Calculated properties

[PET-OMat-S (machine-learned potential)] PdPtSi2 (space group Pmn21): shear modulus (Hill average) = 64.87 GPa, Young's modulus (Hill average) = 171.1 GPa, Poisson's ratio (Hill average) = 0.319, longitudinal speed of sound in a polycrystal = 5.000 km/s, transverse speed of sound in a polycrystal = 2.578 km/s, elastic Debye temperature = 346.9 K